crystal, case, theory, remark, harmonic wavenumber [cm-1]
amorphous SiO2 with 4.1 OH per nm², "band of the N-C stretch of CH2 bonded to C and N (mixed with the N-C stretch of CH3 bonded to N; one mode per cell) at the reacting site before the step O-H* + (O)2Hf(NEtMe)2* → (O)3Hf(NEtMe)* + HNEtMe (earlier: Hf(NEtMe)4 binds at O-H and loses NEtMe as HNEtMe, then the grafted group loses NEtMe as HNEtMe to another O-H), 1.5 nm² cell", r²SCAN+rVV10, "such values missed their lab check in r2SCAN+rVV10; one small patch, and a learned potential made the glass", 1161